Task: estimate the GGA-PBE result for 4H-CSi (initial structure: P63mc).
Answer: structural energy difference relative to the R3m form -0.15 meV atom⁻¹